Compound, Space group, Case, Theory, Remark, Result
diamond cubic Si, Fd-3m, "Bi on Si's site next to interstitial N, charge 0, Cs symmetry, local vibrational mode: the 3rd highest of 3, mostly of atoms other than the defect's N", r2SCAN, -, "harmonic vibrational wavenumber 582 cm^-1; ω_harm (64-site cell, 1 k-point) 587 cm^-1; ν̃_harm (¹⁴N → ¹⁵N at the defect's N) 581 cm^-1"
α-quartz SiO2, P3221, "Ge on Si's site next to N on O's site, charge +1, C1 symmetry, atom: the defect's N, with 1 Si and 1 Ge as neighbours", HSE06 at r2SCAN's lattice, -, "ωE (stiffest axis, all other atoms clamped) 763 cm^-1"
O-doped asymmetric (9 5̄ 4̄ 3̄)/(3̄ 8 5̄ 7̄) grain boundary (77°) in hcp Ru, -, "lowest-energy solute arrangement identified, 4.35 per nm²", r2SCAN, -, minimum O–Ru separation 1.95 Å; avg. Bader charge (O solutes) -0.94 e; mean Voronoi cell volume of solute O 10.7 Å^3
gaseous tris(ethylcyclopentadienyl)yttrium (Y(EtCp)3), -, "Y atom (bonded to 15 C), isolated molecule", r2SCAN+rVV10, -, minimum bond distance r_min(Y–C) 2.65 Å; longest Y–C bond 2.73 Å
gaseous GaMe(iPr), -, name: isopropyl(methyl)gallium, binary-encounter-Bethe (BEB) theory on Hartree-Fock orbitals with an ωB97M-V threshold, not checked against measurements, maximum total electron ionization cross section σ_max 14.7 Å²; electron impact energy at maximum σ_ion 72 eV
cubic lutetium rhodium carbide (LuRh₃C), "Pm3̄m, no. 221", DFT-r2SCAN optimised crystal structure, PBEsol, -, Fermi velocity averaged over the Fermi surface 4.87 ×10⁵ m/s
Si₂N₂O glass, -, "reaction Si-N + H2 → Si-H + H-N of one molecule with one Si-N bond, one representative bond, length 1.73 Å, reacting Si center with 1 O and 3 N neighbors, departing N with 3 Si at 86° and 119° relative to the bond", PBE0-D3(BJ) on r2SCAN+rVV10 geometries, a learned potential made the glass; the highest of 3 saddles; the attacked bond doesn't fully break, calculated transition-state band gap at Γ 5.24 eV
amorphous Al2O3 with 7.2 OH per nm², -, "Hf atom (bonded to 4 F, and to 3 O of the surface) of intact adsorbed HfF4, coverage 0.90 per nm²", HSE06 ΔSCF on r2SCAN+rVV10 geometries, "its lab check passed, but had no case like this; one small patch, and a learned potential made the glass; the surface is metastable, as it has a lower form; its calibration, in a metal, may not carry over; a bond of the surface opens; less sure for a transition metal in a compound", "Hf 4f7/2 core ionization energy (relative to the vacuum level of the surface with no adsorbate, calibrated using one experimental peak) 22.13 eV"
dissociation of adsorbed CH₃CH₂CH₂N(CH₃)CH₃ into adsorbed CH₃CHCH₂N(CH₃)CH₃ and H on the Ni/Si-terminated NiSi(111) surface, -, -, optB88-vdW//rev-vdW-DF2, not checked against measurements, reaction energy with each species adsorbed separately -0.52 eV
Mn at the Σ11 (113)[1-10] symmetric tilt grain boundary in bcc Mo, -, one solute atom per 0.99 nm², PBEsol, only its sign in r2SCAN was checked against measurements, "ΔW_sep per solute atom (Rice-Wang), solute at the most stable site of either fracture surface, negative for embrittlement 0.58 eV"
amorphous In-Ga-Zn oxide (In:Ga:Zn = 2:1:3), -, "Zn atom (neighbours O at 1.91, 1.95, 2.05 and 2.22 Å; nearest metal Ga at 2.90 Å), defect-free, quenched sample 2", HSE06 ΔSCF on r2SCAN geometries, not checked against measurements; a learned potential made the glass, "Zn 2p chemical shift in binding energy, referenced to the average of all Zn sites in the defect-free film 0.90 eV"
interstitial Co atom in organosilicate glass (SiCOH) with a single methyl group per Si, -, "q = 0, average of the lowest-energy sites of the cells", HSE06 on r2SCAN geometries, not checked against measurements; the glass is a bond-switching model, incorporation energy relative to an isolated Co atom -0.53 eV
cubic AlAs (aluminum arsenide), "F4̄3m, no. 216", "Te_As at the (111) intrinsic stacking fault, q = +1", PBEsol on r2SCAN geometries, not checked against measurements, "dopant segregation energy at the site closest to the fault plane, taken from the side of the polar fault with the lower dopant energy, negative values meaning segregation is favored 0.017 eV; minimum segregation energy over sites near the planar fault, for the side of the polar fault on which the defect has the lower energy, negative if bound to the fault -0.005 eV"
Heusler Pd₂LiGe, "Fm3̄m, no. 225", -, r2SCAN + Boltzmann transport with electron-phonon scattering, this method missed its lab check; the lattice has imaginary phonons at 295 K in one or more functionals, "phonon-limited electrical resistivity at 295 K 14.8 μΩ-cm; carrier mean free path of the electrons at 295 K, as the ρλ product over the electron-phonon resistivity 5.32 nm"
cubic VC (vanadium carbide), "Fm3̄m, no. 225", "interstitial H (Hᵢ) diffusion, tunneling neglected", PBEsol + harmonic transition-state theory on rescaled r2SCAN geometries and vibrations, "not checked against measurements; run without spin, though r2SCAN would give the crystal moments; most of the impurity would be trapped at vacancies, so a measured diffusivity would be lower", "log10 diffusivity (m²/s, T = 100 °C) -9.7; log10 diffusivity (m²/s, T = 400 °C) -8.3; log10 diffusivity (m²/s, T = 800 °C) -7.6; activation energy for diffusion from the Arrhenius slope at 400 °C 0.24 eV; log10 of the diffusion pre-exponential factor D0 (m²/s) at 400 °C -6.5"
the reaction RhCl(CO)2* → Rh(CO)2* + Cl* on Rh(111) precovered with 11.9 H per nm², -, 1.01 nm² cell, r2SCAN+rVV10//rev-vdW-DF2, the same calculation in rev-vdW-DF2 missed its lab check on clean surfaces' barriers; the slab's lower magnetic state isn't used, forward activation barrier from the adsorbed reactant 0.37 eV; apparent activation energy relative to the gas-phase reactant -2.82 eV; ΔETS relative to the clean surface (gas-phase reference for both) 1.06 eV